| Crystal | Symmetry | System | Functional | Remark | Result |
|---|---|---|---|---|---|
| NaNpCO5 | Pmn21 | (100) surface, 4.9 Å film | HSE06 | - | largest spin moment on one atom 1.498 μB |
| Zr-Ti-Sn compound ZrTiSn | I4/mmm | - | PBEsol | doubtful | largest spin moment on one atom 0.216 μB |
| NaHSe | Ama2 | phosphorus dopant on a selenium site (P(Se)), 1 of 16 replaced | HSE06 | doubtful: the result may have an error that comes from the set-up or the analysis | largest spin moment on one atom 0.115 μB |
| ZrMoO4 (zirconium molybdenum oxide) | I4_1/amd | (110) face, 3.5 Å thick film | PBEsol+SOC | - | largest spin moment on one atom 1.234 μB; largest orbital moment on one atom, in size 0.045 μB |